1. CaCl4Tl2 (Pbca): r2SCAN+rVV10 ΔE_f -1.9 eV per atom
2. Eu2O2SSeZn2 (P3m1): HSE calculated bandgap 0.8 eV